First-principles data

Crystal  Case  Theory  Remark  Electronic density of states near the Fermi level (within about 0.4 eV) [states/eV per atom]
cubic urania  N-on-O substitution (NO), on 1 of 16 sublattice sites  PBEsol+U  doubtful: the cells may be in different spin or electronic states, so their differences needn't come from the stated change  0.361
infinite-layer CaCuO2  Mo-on-Cu substitution (MoCu), on 1 of 8 sublattice sites  r2SCAN+SOC  -  0.248